{"formula": "BaNi3Ge2", "sg": "P63/mmc", "xc": "r²SCAN", "density of states within about 0.4 eV of the Fermi level [states/eV per atom]": 0.611}